Calculated properties

eta-AuSn4 in Ccce, (001) surface, 9.8 Å film by optB88-vdW → near-Fermi-level density of states (DOS, window half-width ≈ 0.2 eV) 0.494 states/eV per atom